Calculated properties

amorphous InGaZnO4 of low density (4.75 g/cm³), Ga atom (neighbours O at 1.83, 1.85 and 1.85 Å; H at 1.71 Å; nearest metal In at 2.95 Å; 1.71 Å from the defect) at an O vacancy holding one H (charge +1; as H on metal; the missing O was bonded to 2 In, 1 Ga and 1 Zn; nearest metals Ga at 2.0 Å, In at 2.0 Å, In at 2.5 Å, Zn at 2.8 Å and Zn at 3.5 Å) | r2SCAN (remark: not checked against measurements; a learned potential made the glass; without the cell's charged background, about 0.2 eV higher per unit of positive charge; with the core hole its sign may differ) | initial-state Ga 1s binding-energy shift (relative to its element's mean in the defect-free film) 0.70 eV | initial-state Ga 1s binding-energy shift (relative to the same atom without the defect) 0.36 eV
amorphous In-Ga oxide (In:Ga = 1:1), Ga atom (bonded to 4 O; 2.63 Å from the defect) at interstitial H (charge +1; as a hydroxyl; nearest metals Ga at 2.5 Å, Ga at 2.6 Å, In at 2.7 Å, In at 3.0 Å and In at 3.0 Å) | r2SCAN (remark: not checked against measurements; a learned potential made the glass; without the cell's charged background, about 0.2 eV higher per unit of positive charge; with the core hole its sign may differ) | initial-state Ga 1s binding-energy shift (relative to its element's mean in the defect-free film) -0.09 eV | initial-state Ga 1s binding-energy shift (relative to the same atom without the defect) 0.10 eV